Simulation summary

formula  system  theory  H-F distance (bond that the reaction forms) [Å]  H-F Mayer bond order (bond that the reaction forms)
reactant-side complex (gas-phase protolysis, RhF6 + CH3OH → Rh(CH3O)F5 + HF)  quartet  ωB97X-D3(BJ)  1.08  0.60